adsorbed (CH3)3In on a bare TiC(100) surface, 0.82 intact molecules per nm²; rev-vdW-DF2 (remark: at best metastable, as a reacted form is lower in r2SCAN+rVV10); closest bonding distance of adsorbate In to surface C: 2.40 Å
adsorbed (CH3)3In on a bare TaC(100) surface, 0.78 intact molecules per nm²; rev-vdW-DF2; closest bonding distance of adsorbate In to surface C: 2.37 Å